SnSi4Ge5 [No. 160], neutral vacant Ge site (Va_Ge) (site 2 of 5), 30-atom cell, μi = μi(pure element)
functional: SevenNet-l3i5 (machine-learned potential)
formation energy: 1.89 eV

KLuO2 [P63/mmc], neutral K interstitial, 32-atom cell, from the pure elements
functional: SevenNet-l3i5 (machine-learned potential)
formation energy: 4.76 eV

Sr2IrN2 [I4/mmm], neutral N vacancy, 25-atom cell, from the pure elements
functional: PBEsol
formation energy: 2.76 eV

B6N5P [No. 25], neutral vacant B site (Va_B) (site 4 of 4), 48-atom cell, μi = μi(pure element)
functional: HSE06
remark: doubtful: it includes the strain energy of another functional's geometry
formation energy: 0.23 eV

In2Al5P4Sb3 [No. 8], neutral vacant P site (Va_P) (site 2 of 4), 70-atom cell, μi = μi(pure element)
functional: PET-OMat-S (machine-learned potential)
formation energy: 3.20 eV

Ga3Al5P8 [No. 160], neutral Al-on-P antisite defect (Al_P) (site 7 of 8), 48-atom cell, μi = μi(pure element)
functional: optB88-vdW
remark: doubtful: it includes the strain energy of another functional's geometry
formation energy: 3.92 eV

Rb2NaAlH6 [No. 225], neutral vacant Na site (Va_Na), 40-atom cell, μi = μi(pure element)
functional: r2SCAN
formation energy: 2.84 eV

MnFeSi [No. 156], neutral vacant Mn site (Va_Mn) (8-fold site), 36-atom cell, μi = μi(pure element)
functional: PET-OMat-S (machine-learned potential)
remark: not the ground state
formation energy: 1.16 eV

Ga4AlAs2Sb3 [Cm], neutral Sb vacancy (next to 4 Ga), 30-atom cell, from the pure elements
functional: PBEsol
formation energy: 2.77 eV

MnSn4 [Fmmm], neutral O interstitial, 30-atom cell, Mn-rich
functional: optPBE-vdW
remark: doubtful: it includes the strain energy of another functional's geometry
formation energy: -1.23 eV

ScPd5S [No. 123], neutral vacant S site (Va_S), 28-atom cell, μi = μi(pure element)
functional: r2SCAN+rVV10+SOC
formation energy: 1.58 eV

LiZrRhSn [No. 216], neutral Li-on-Zr antisite defect (Li_Zr), 32-atom cell, μi = μi(pure element)
functional: r2SCAN+D3(BJ)
formation energy: 2.23 eV

ZrTa3C4 [I4/mmm], neutral Ta vacancy (site 2 of 2), 32-atom cell, from the pure elements
functional: HSE06
remark: doubtful: it includes the strain energy of another functional's geometry
formation energy: 5.24 eV

Ag3O [No. 162], neutral vacant O site (Va_O), in the oxygen-rich limit, using a cell of 24 atoms
functional: r2SCAN
formation energy: 0.82 eV

Zr2NbPd [No. 123], neutral Nb-on-Pd antisite defect (Nb_Pd), 32-atom cell, μi = μi(pure element)
functional: HSE06
remark: doubtful: it includes the strain energy of another functional's geometry
formation energy: 2.38 eV

PtPbAsO6 [P312], neutral Pt interstitial, 27-atom cell, from the pure elements
functional: HSE06
remark: doubtful: it includes the strain energy of another functional's geometry
formation energy: 1.65 eV